DFT results

r2SCAN run on heavily molybdenum-doped β-Ga2O3 (C2/m) with dopants occupying 8.33% of the gallium sites (3.2×10²¹ atoms/cm³), ordered array of neutral impurities, 6 nearest-neighbor O, pure host's r2SCAN lattice, spin-orbit coupling neglected (remark: not checked against measurements) finished: mean energy of the minority-spin Mo d level in the conduction band (above the valence band edge) = 5.57 eV, bottom of the minority-spin Mo d level in the conduction band (above the valence band edge) = 5.14 eV, top of the minority-spin Mo d level in the conduction band (above the valence band edge) = 5.99 eV, filling of the minority-spin Mo d level in the conduction band = 0.0 %, share on Mo of the minority-spin Mo d level in the conduction band = 74 %
LAK on r2SCAN geometries run on β-Ga2O3 (C2/m) with Mo on 2.5% of the Ga sites (9.5×10²⁰ cm⁻³), periodic array of neutral dopants, site beside 6 O, at the undoped r2SCAN lattice, no spin-orbit coupling (remark: not checked against measurements) finished: mean energy of the minority-spin Mo d level in the conduction band (above the valence band edge) = 5.76 eV, bottom of the minority-spin Mo d level in the conduction band (above the valence band edge) = 5.48 eV, top of the minority-spin Mo d level in the conduction band (above the valence band edge) = 6.04 eV, filling of the minority-spin Mo d level in the conduction band = 0.0 %, share on Mo of the minority-spin Mo d level in the conduction band = 68 %
HSE06 on r2SCAN geometries run on heavily molybdenum-doped β-Ga2O3 (C2/m) with dopants occupying 4.17% of the gallium sites (1.6×10²¹ atoms/cm³), ordered array of neutral impurities, 6 nearest-neighbor O, pure host's r2SCAN lattice, spin-orbit coupling neglected (remark: not checked against measurements) finished: mean energy of the minority-spin Mo d level in the conduction band (above the valence band edge) = 6.87 eV, bottom of the minority-spin Mo d level in the conduction band (above the valence band edge) = 6.55 eV, top of the minority-spin Mo d level in the conduction band (above the valence band edge) = 7.16 eV, filling of the minority-spin Mo d level in the conduction band = 0.0 %, share on Mo of the minority-spin Mo d level in the conduction band = 65 %